Formula; Symmetry; System; Functional; Remark; Result
monoclinic indium gallium zinc oxide; P2/m; O–Al defect pair (O_i–Al_Zn), Ga and Zn ordered in rows, charge +1, C1 symmetry, local vibrational mode: the highest of 4, mainly a stretch of O-O; HSE06 at r2SCAN's lattice; its lab check passed, but had no case like this; harmonic vibrational frequency 1074 1/cm
Mn substituting for Ru at the Σ5 (310)[001] symmetric tilt grain boundary in RuAl with the CsCl structure; -; Γ = 1/0.84 atoms/nm²; DFT (PBEsol); not checked against measurements; E_seg,min (from a substitutional site in bulk RuAl, negative if bound) -0.31 eV